Computed values

CaF2-type CoSi2, -3% [001] uniaxial strain by RPBE -> ab-plane ρ × λ 9.044 10⁻¹⁶ Ω m², out-of-plane (c-axis) ρλ product 10.01 10⁻¹⁶ Ω m², energy relative to the unstrained structure 4.969 meV per atom, axial stress under uniaxial loading (tensile positive) -4.189 GPa
Hf2Pd (space group I4/mmm), with the lattice vectors of Hf2Cu by GGA-PBEsol -> ab-plane ρ × λ 12.71 10⁻¹⁶ Ω m², out-of-plane (c-axis) ρλ product 9.984 10⁻¹⁶ Ω m²
hexagonal close-packed Li, -1.5% [0001] uniaxial strain by r²SCAN -> ab-plane ρ × λ 9.821 10⁻¹⁶ Ω m², out-of-plane (c-axis) ρλ product 9.604 10⁻¹⁶ Ω m²
In (space group I4/mmm), (001) biaxial strain, ε = +1% by GGA-PBEsol -> ab-plane ρ × λ 6.871 10⁻¹⁶ Ω m², out-of-plane (c-axis) ρλ product 7.546 10⁻¹⁶ Ω m², energy relative to the unstrained structure 0.493 meV per atom, direction-averaged in-plane stress σip (positive for tension) 0.476 GPa